{"compound": "thermal ALD of Ir on Ir(100) from Ir(EtCp)(cod), then O2", "system": "doses: 10 Pa for 2 s then 100 Pa for 10 s, with 5 s purges, cod: 1,5-cyclooctadiene", "method": "a mean-field microkinetic model on optB88-vdW//rev-vdW-DF2 (worse than guessing on published processes)", "remark": "this model missed its lab check; the model has no sink for the precursor's carbon, so any that stays limits growth; self-limited growth", "net Ir growth per cycle (300 °C) [atoms/nm²]": 1.8}